orthorhombic Ag1 Ni1 Sc3 in #69 by DFT-r2SCAN → absorptive part of the interband relative permittivity at 0.5 eV 89, absorptive part of the interband relative permittivity at 0.75 eV 43, absorptive part of the interband relative permittivity at 1 eV 35, absorptive part of the interband relative permittivity at 1.25 eV 27, absorptive part of the interband relative permittivity at 1.5 eV 20, absorptive part of the interband relative permittivity at 2 eV 11
rhombohedral Cu2 Hf3 Zn7 in #166 by DFT-r2SCAN → plasma frequency ωp 4.29 eV, RMS Fermi velocity 4.72 ×10⁵ m/s, product of electrical resistivity ρ and carrier mean free path λ 13.9 ×10⁻¹⁶ Ω m², min. plasma freq. 4.01 eV, plasma frequency along the direction where it is highest 4.42 eV, best-axis ρλ 13.1 ×10⁻¹⁶ Ω m²
hexagonal Fe3 Mg1 P4 Ru3 in #187 by DFT-r2SCAN → mean Mg Bader volume 5.6 Å^3, mean Fe Bader volume 11.0 Å^3, mean Ru Bader volume 14.0 Å^3, mean P Bader volume 15.2 Å^3
triclinic C14H12O4 in #2 by r2SCAN+rVV10 → VB1–VB2 splitting 0.00 eV
CaWB3 in P21/m by DFT-r2SCAN → 450 nm reflectance 48 %, 550 nm reflectance 48 %, 633 nm reflectance 50 %, 650 nm reflectance 50 %
monoclinic Pt1 S1 Se1 in #12 by r2SCAN+rVV10 → Vzz(Se) -5.99 ×10²¹ V/m², electric field gradient asymmetry η at the selenium nucleus 0.11, Vzz(S) -7.05 ×10²¹ V/m², electric field gradient asymmetry η at the sulfur nucleus 0.04, absolute value of eQV_zz/h at the sulfur nucleus 11.8 MHz, highest pure quadrupole resonance frequency of sulfur 5.92 MHz
tetragonal Bi2 Ga2 Zn1 in #127 by DFT-r2SCAN → mean Zn Bader volume 18.9 Å^3, mean Ga Bader volume 20.4 Å^3, mean Bi Bader volume 31.7 Å^3
monoclinic Ag1 Te4 Ti2 in #10 by r2SCAN+rVV10 → E_f -0.65 eV atom⁻¹